DFT results

With PBEsol ΔSCF on r²SCAN+rVV10 geometries, we obtain for a surface Hf atom (bonded to 6 O, and to O of the adsorbate; 1.8 Å below the adsorbate-free surface's top heavy atom; one of 2 alike) beside the adsorbed product of the step OH* + CF3COOH → O2CCF3* + H2O on surface-hydroxylated m-HfO₂(1̄11) (2.3 OH_t and 2.3 OH_br per nm²) (coverage 0.76 per nm²) (remark: its lab check passed, but had no case like this; the product may have lower forms; less sure for a transition metal in a compound) a Hf 4f7/2 relative binding energy (substrate line set to zero) of 0.11 eV.